{"formula": "NaCl-type hafnium(IV) carbide", "case": "+2% uniaxial deformation along [001]", "xc": "PET-MAD-S 1.6 (machine-learned potential)", "lowest zone-centre optic mode frequency (negative when imaginary) [cm^-1]": 347.7}
{"formula": "rock-salt LaAs", "sg": "Fm-3m", "case": "+1% uniaxial strain along [111]", "xc": "GGA-PBE", "lowest zone-centre optic mode frequency (negative when imaginary) [cm^-1]": 119.0}
{"formula": "InCuSSe", "sg": "Pmm2", "case": "-0.75% uniaxial deformation along [100]", "xc": "GGA-PBEsol", "lowest zone-centre optic mode frequency (negative when imaginary) [cm^-1]": 53.12}
{"formula": "magnesium silicon nitride (MgSiN2)", "sg": "R3m", "xc": "PET-OMat-S (machine-learned potential)", "lowest zone-centre optic mode frequency (negative when imaginary) [cm^-1]": 203.7}
{"formula": "SnSi5C6", "sg": "P3m1", "xc": "GFN1-xTB (tight binding)", "lowest zone-centre optic mode frequency (negative when imaginary) [cm^-1]": 80.09}
{"formula": "Ta2LiAgO6", "sg": "Cmmm", "xc": "SevenNet-0 (machine-learned potential)", "lowest zone-centre optic mode frequency (negative when imaginary) [cm^-1]": -224.1}
{"formula": "Ir2Pd", "sg": "I4/mmm", "case": "+0.8% biaxial strain in the (001) plane", "xc": "PET-OMat-S (machine-learned potential)", "lowest zone-centre optic mode frequency (negative when imaginary) [cm^-1]": 119.9}
{"formula": "NaH2PO3Te", "sg": "Cm", "xc": "GGA-PBEsol", "lowest zone-centre optic mode frequency (negative when imaginary) [cm^-1]": 63.35, "⟨ε_∞⟩": 3.492, "long-wavelength index of refraction (isotropic average)": 1.869}
{"formula": "half-Heusler BiCuMg", "case": "(110) in-plane biaxial strain of +1.5%", "xc": "GGA-PBEsol", "lowest zone-centre optic mode frequency (negative when imaginary) [cm^-1]": 133.3}
{"formula": "Sc2AlN3", "sg": "I4/mmm", "xc": "GGA-PBEsol", "lowest zone-centre optic mode frequency (negative when imaginary) [cm^-1]": 133.6}
{"formula": "CoIrRuW", "sg": "Pmmm", "case": "-1.5% uniaxial deformation along [100]", "xc": "GGA-PBEsol", "lowest zone-centre optic mode frequency (negative when imaginary) [cm^-1]": 99.07}
{"formula": "ordered Cd0.5Zn0.5S", "sg": "P3m1", "case": "(11-20) in-plane biaxial strain of -1%", "xc": "PET-OMAD-S (machine-learned potential)", "lowest zone-centre optic mode frequency (negative when imaginary) [cm^-1]": 51.70}